Computed values

At the optB88-vdW//rev-vdW-DF2 level, the elementary step SiCl4* + * → SiCl3* + Cl* on Rh(211) (remark: the same calculation in rev-vdW-DF2 missed its lab check; the saddle is mainly another motion than the bond's breaking; further bonds break past the saddle) shows an activation energy from the adsorbed reactant of 0.13 eV and a transition-state level on the energy profile, with the gas-phase reactant as zero of -0.79 eV.